Computed values

Crystal & Space group & Case & Method & Density of states within about 0.4 eV of the Fermi level [states/eV per atom] \\
\hline
SnGe6Si & Cm & neutral Sn vacancy (next to 2 Ge and 2 Si), 32-atom cell & optB88-vdW & 0.161 \\
Ca$_{2}$ScAg$_{3}$ & P4/mmm & silver-site palladium (13-fold site), doped with 8.33% palladium & HSE06 & 0.584 \\
Sc$_{14}$HfTi & Amm2 & neutral carbon in an interstitial position, supercell of 32 atoms & WC & 1.607 \\
HfNb$_{2}$V$_{3}$N$_{6}$ & P3m1 & - & r2SCAN+SOC & 0.350 \\
PtGaAl4 & Fddd & neutral Pt interstitial, 24-atom cell & TASK & 0.167 \\
Ag$_{3}$Cu$_{2}$ & P4/mmm & silver-site zinc (next to 12 Ag), 1-in-24 replacement & r2SCAN & 0.270 \\
Ba$_{2}$AuSb & P4/mmm & barium-site strontium, doped with 25% strontium & WC & 0.390 \\
TaNb$_{2}$W$_{2}$Si$_{10}$ & Fmmm & - & r2SCAN-L & 0.235 \\
ZrPtSe$_{2}$Te$_{2}$ & P$\bar{3}$m1 & neutral vacant platinum site, supercell of 24 atoms & HISS & 0.194 \\
Ti$_{7}$As$_{2}$S$_{2}$ & Imm2 & sulfur-site oxygen, 1-in-6 replacement & r2SCAN+rVV10 & 0.614 \\
Sr2Mg2SiGe & P4mm & neutral N interstitial, 24-atom cell & HISS & 0.206 \\
SrMgPt2Zn & I-4m2 & neutral Zn-on-Mg antisite, 25-atom cell & r2SCAN & 0.332 \\
ScHfSb & P4/nmm & - & r2SCAN & 0.747 \\
Ir$_{3}$RhAl$_{6}$ & P3m1 & neutral vacant aluminum site (site 1 of 6), supercell of 30 atoms & OFR2 & 0.441 \\
Mg$_{14}$YSc & P4/mmm & neutral hydrogen in an interstitial position, supercell of 64 atoms & r2SCAN & 0.474 \\
W$_{2}$Ti$_{3}$V$_{3}$Si$_{8}$ & Pmm2 & tungsten-site molybdenum (next to 6 Si, 2 Ti and 4 W), 1-in-4 replacement & OFR2 & 0.576 \\